Simulation summary

Crystal & Space group & Case & Method & Remark & Highest Γ-point phonon frequency [cm⁻¹] \\
\hline
CsIF & I4/mmm, no. 139 & - & PBEsol & without LO-TO splitting & 252 \\
CsRbH$_2$Se$_2$ & Pm, no. 6 & - & r2SCAN & without LO-TO splitting & 2369 \\
SrTiSb & I4/mmm, no. 139 & biaxially strained by -0.5% in the (110) plane & HSE06 & without LO-TO splitting & 231 \\
Mo2S2SeTe & P3m1 & - & r2SCAN+rVV10 & without LO-TO splitting & 386 \\
CoIr$_3$Sb$_4$Te$_4$ & R3, no. 146 & +2.4% (0001) biaxial strain, out-of-plane dimension fixed & PET-OMat-S (machine-learned potential) & without LO-TO splitting & 208 \\
NbIrAgPt & Pmmm & - & HSE06 & without LO-TO splitting & 205 \\
AuBiOSe & Cmme, no. 67 & - & PBEsol & without LO-TO splitting & 392 \\
Li$_2$LaAlO$_4$ & I$\bar{4}$2m, no. 121 & - & r2SCAN+D3(BJ)-ATM & without LO-TO splitting & 704 \\
Cs$_2$RuO$_2$Cl$_4$ & I4/mmm, no. 139 & - & PBEsol & without LO-TO splitting & 894 \\
HfTe$_2$ (hafnium ditelluride) & P6$_3$mc, no. 186 & biaxially strained by -1% in the (0001) plane & optB88-vdW & without LO-TO splitting & 179 \\
HfTiGe$_2$C$_4$ & P3m1, no. 156 & - & r2SCAN+D3(BJ) & without LO-TO splitting & 765 \\
ScSbO$_4$ & P2$_1$/c, no. 14 & - & PBEsol & without LO-TO splitting & 745 \\
LaZn$_2$Al$_2$ & I4/mmm, no. 139 & - & HSE06 & without LO-TO splitting & 259 \\
VNbWC3 & I4mm & - & r2SCAN & without LO-TO splitting & 754 \\
CaSn2 & P-3m1 & +1.5% uniaxial strain along [11-20] & optPBE-vdW & without LO-TO splitting & 150 \\
CrB-type NbB & Cmcm & +0.8% biaxial strain in the (001) plane & SevenNet-0 (machine-learned potential) & without LO-TO splitting & 576 \\
VAlO2 & R-3m & - & r2SCAN & doubtful: the cells may be in different spin or electronic states, so their differences needn't come from the stated change; without LO-TO splitting & 628 \\
Zr$_2$SnSe$_3$Te$_3$ & P3m1, no. 156 & at the lattice parameters of Zr$_2$TiSe$_3$Te$_3$ & rVV10 & without LO-TO splitting & 240 \\
PbMg$_2$SeTe$_2$ & Cm, no. 8 & - & r2SCAN & without LO-TO splitting & 292 \\
MgAgInGa & Cm, no. 8 & - & PBEsol & without LO-TO splitting & 227 \\
Nb2Ru3Co & R-3m & - & r2SCAN & without LO-TO splitting & 313 \\
SrCu$_2$O$_2$ & I4$_1$/amd, no. 141 & uniaxial [001] strain of -1% & PBEsol & without LO-TO splitting & 618 \\
SnPt2S4Se2 & P3m1 & +3% uniaxial strain along [1-100], other dimensions held & HSE06+D3(BJ) & without LO-TO splitting & 347 \\
In$_2$GaAuO$_6$ & P$\bar{1}$, no. 2 & - & PBEsol & without LO-TO splitting & 665 \\